Calculated properties

AgHf4S8 (F-43m); r²SCAN (remark: metallic, and in good metals electrons carry most of the heat); B/G 2.49; longitudinal sound velocity v_L 4.04 km/s; speed of sound (transverse waves) 2.07 km/s; average elastic wave velocity v_m 2.32 km/s; characteristic Debye temperature Θ 244 K; amorphous limit of the lattice thermal conductivity 0.57 W/m·K
Sc2MgRh3 (P-3m1); r²SCAN (remark: metallic, and in good metals electrons carry most of the heat); B/G 2.19; longitudinal sound velocity v_L 5.59 km/s; speed of sound (transverse waves) 2.98 km/s; average elastic wave velocity v_m 3.33 km/s; characteristic Debye temperature Θ 394 K; amorphous limit of the lattice thermal conductivity 1.0 W/m·K